First-principles data

gas-phase dissociative ionization e⁻ + MnCp(CO)(PF3) → MnCp(PF3) + CO⁺ + 2 e⁻ | ωB97M-V//ωB97X-D3(BJ) (remark: not checked against measurements; a ground state's spin is unsure) | thermochemical threshold energy at 0 K 15.31 eV
gas-phase dissociative ionization e⁻ + InBr3(SMe2) → InBr2(SMe2)⁺ + Br + 2 e⁻ | CCSD(T)//ωB97X-D3(BJ) (remark: not checked against measurements) | thermochemical threshold energy at 0 K 10.09 eV
gas-phase dissociative ionization e⁻ + SbCl2(NEtMe) → SbCl2⁺ + NEtMe + 2 e⁻ | PBE0-D3(BJ)//ωB97X-D3(BJ) (remark: not checked against measurements) | thermochemical threshold energy at 0 K 10.61 eV
gas-phase dissociative ionization e⁻ + ZrCl2(OiPr) → ZrCl(OiPr) + Cl⁺ + 2 e⁻ | CCSD(T)//ωB97X-D3(BJ) (remark: not checked against measurements; a ground state's spin is unsure) | thermochemical threshold energy at 0 K 18.33 eV
gas-phase dissociative ionization e⁻ + CuCp(N2) → CuCp⁺ + N2 + 2 e⁻ | CCSD(T)//ωB97X-D3(BJ) (remark: not checked against measurements; some of this molecule's thresholds have a large triples correction) | thermochemical threshold energy at 0 K 8.86 eV
gas-phase ion-pair formation e⁻ + W(CO)5(SMe2) → W(CO)4(SMe2)⁻ + CO⁺ + e⁻ | PBE0-D3(BJ)//ωB97X-D3(BJ) (remark: not checked against measurements) | thermochemical threshold energy at 0 K 14.40 eV
gas-phase dissociative ionization e⁻ + YCl2(NHtBu) → YCl(NHtBu) + Cl⁺ + 2 e⁻ | B2GP-PLYP-D3(BJ)//ωB97X-D3(BJ) (remark: not checked against measurements) | thermochemical threshold energy at 0 K 18.24 eV
the gas-phase dissociative electron attachment e⁻ + CoCp(CO)(CNMe) → Co(CO)(CNMe) + Cp⁻, CNMe: methyl isocyanide | ωB97M-V//ωB97X-D3(BJ) (remark: not checked against measurements) | thermochemical threshold energy at 0 K 1.37 eV
gas-phase ion-pair formation e⁻ + Pt(OH)(Me-amd) → Pt(OH)⁻ + Me-amd⁺ (rearranged) + e⁻, Me-amd: N,N'-dimethylacetamidinato | B2GP-PLYP-D3(BJ)//ωB97X-D3(BJ) (remark: not checked against measurements) | thermochemical threshold energy at 0 K 10.32 eV
gas-phase dissociative electron attachment e⁻ + Fe(CO)3(py) → Fe(CO)2(py)⁻ + CO, py: pyridine | B2GP-PLYP-D3(BJ)//ωB97X-D3(BJ) (remark: not checked against measurements; spin-contaminated; a ground state's spin is unsure) | thermochemical threshold energy at 0 K 1.04 eV
process TaF5(AsH3)(g) + e⁻ → TaF4(AsH3)(g) + F⁺(g) + 2e⁻ | CCSD(T)//ωB97X-D3(BJ) (remark: not checked against measurements) | thermochemical threshold energy at 0 K 23.53 eV
the gas-phase dissociative ionization e⁻ + SeMe(NiPr2) → Se(NiPr2) + CH3⁺ + 2 e⁻ | PBE0-D3(BJ)//ωB97X-D3(BJ) (remark: not checked against measurements) | thermochemical threshold energy at 0 K 12.06 eV
neutral loss of SiH3 on electron ionization of gaseous Mn(SiH3)(CO)4 (products: Mn(CO)4⁺ + SiH3 + 2 e⁻) | ωB97M-V//ωB97X-D3(BJ) (remark: not checked against measurements; far from the other functionals; a ground state's spin is unsure) | thermochemical threshold energy at 0 K 9.13 eV
gas-phase dissociative ionization e⁻ + MnCp(CO)2(CNMe) → MnCp(CO)(CNMe)⁺ + CO + 2 e⁻, CNMe: methyl isocyanide | B2GP-PLYP-D3(BJ)//ωB97X-D3(BJ) (remark: this method's mean absolute error is over its lab check's limit; a ground state's spin is unsure) | thermochemical threshold energy at 0 K 9.07 eV
gas-phase dissociative ionization e⁻ + Co(NH2)(cod) → Co(cod)⁺ + NH2 + 2 e⁻, cod: 1,5-cyclooctadiene | PBE0-D3(BJ)//ωB97X-D3(BJ) (remark: not checked against measurements) | thermochemical threshold energy at 0 K 8.46 eV
gas-phase ion-pair formation e⁻ + SnH(NMe2)2 → SnH(NMe2)⁻ + NMe2⁺ (rearranged) + e⁻ | PBE0-D3(BJ)//ωB97X-D3(BJ) (remark: not checked against measurements) | thermochemical threshold energy at 0 K 6.22 eV
gas-phase dissociative electron attachment e⁻ + NbCl5(NCMe) → NbCl4(NCMe)⁻ (rearranged) + Cl, NCMe: acetonitrile | r²SCAN-D4//ωB97X-D3(BJ) (remark: not checked against measurements; a ground state's spin is unsure) | thermochemical threshold energy at 0 K 0.54 eV
gas-phase dissociative ionization e⁻ + Hf(EtCp) → Hf⁺ + EtCp + 2 e⁻ | CCSD(T)//ωB97X-D3(BJ) (remark: not checked against measurements; spin-contaminated; an atom's spin-orbit lowering may be too small) | thermochemical threshold energy at 0 K 10.78 eV
gas-phase dissociative electron attachment e⁻ + WOCl4(NCMe) → WOCl3(NCMe)⁻ (rearranged) + Cl, NCMe: acetonitrile | PBE0-D3(BJ)//ωB97X-D3(BJ) (remark: not checked against measurements) | thermochemical threshold energy at 0 K -0.09 eV
gas-phase dissociative electron ionization ZrCl3(hmds) + e⁻ → ZrCl3⁺ + hmds + 2 e⁻, hmds: bis(trimethylsilyl)amido | PBE0-D3(BJ)//ωB97X-D3(BJ) (remark: not checked against measurements) | thermochemical threshold energy at 0 K 12.39 eV
gas-phase dissociative electron attachment e⁻ + S(NHMe)(NEtMe) → S(NHMe) + NEtMe⁻ | PBE0-D3(BJ)//ωB97X-D3(BJ) (remark: not checked against measurements) | thermochemical threshold energy at 0 K 1.51 eV
gas-phase dissociative electron attachment e⁻ + InCl2(iPr-amd) → InCl2⁻ + iPr-amd, iPr-amd: N,N'-diisopropylacetamidinato | ωB97M-V//ωB97X-D3(BJ) (remark: not checked against measurements) | thermochemical threshold energy at 0 K 0.38 eV
gas-phase ion-pair formation e⁻ + CrO2(OEt)2 → CrO2(OEt)⁻ + OEt⁺ (rearranged) + e⁻ | r²SCAN-D4//ωB97X-D3(BJ) (remark: not checked against measurements; the double hybrid and the other functionals disagree) | thermochemical threshold energy at 0 K 7.61 eV
the gas-phase dissociative ionization e⁻ + SbH(tBu)2 → SbH(tBu) + tBu⁺ + 2 e⁻ | PBE0-D3(BJ)//ωB97X-D3(BJ) (remark: not checked against measurements) | thermochemical threshold energy at 0 K 8.64 eV
gas-phase dissociative ionization e⁻ + Si(OMe)3(dmae) → Si(OMe)2(dmae) + OCH3⁺ (rearranged) + 2 e⁻, dmae: 2-dimethylaminoethoxo | B2GP-PLYP-D3(BJ)//ωB97X-D3(BJ) (remark: not checked against measurements) | thermochemical threshold energy at 0 K 12.33 eV
the gas-phase dissociative electron attachment e⁻ + Zr(OMe)4(PH3) → Zr(OMe)3(PH3) + OCH3⁻ | PBE0-D3(BJ)//ωB97X-D3(BJ) (remark: not checked against measurements) | thermochemical threshold energy at 0 K 3.14 eV
gas-phase ion-pair formation e⁻ + Ge(NMe2)3 → Ge(NMe2)2⁻ + NMe2⁺ (rearranged) + e⁻ | r²SCAN-D4//ωB97X-D3(BJ) (remark: not checked against measurements) | thermochemical threshold energy at 0 K 6.85 eV
gas-phase dissociative ionization e⁻ + SeCl(NEt2) → Se(NEt2) + Cl⁺ + 2 e⁻ | B2GP-PLYP-D3(BJ)//ωB97X-D3(BJ) (remark: not checked against measurements) | thermochemical threshold energy at 0 K 15.35 eV
the gas-phase dissociative electron attachment e⁻ + GeCpMe3 → GeCpMe2⁻ + CH3 | ωB97M-V//ωB97X-D3(BJ) (remark: not checked against measurements) | thermochemical threshold energy at 0 K 1.64 eV
gas-phase dissociative electron attachment e⁻ + GaMe3(py) → GaMe3⁻ + pyridine, py: pyridine | r²SCAN-D4//ωB97X-D3(BJ) (remark: not checked against measurements) | thermochemical threshold energy at 0 K 0.86 eV
gas-phase dissociative electron attachment e⁻ + SeCl(OtBu) → SeCl⁻ + OtBu | r²SCAN-D4//ωB97X-D3(BJ) (remark: not checked against measurements) | thermochemical threshold energy at 0 K -0.05 eV
gas-phase dissociative ionization e⁻ + As(iPr)3 → As(iPr)2⁺ + iPr + 2 e⁻ | r²SCAN-D4//ωB97X-D3(BJ) (remark: not checked against measurements) | thermochemical threshold energy at 0 K 9.34 eV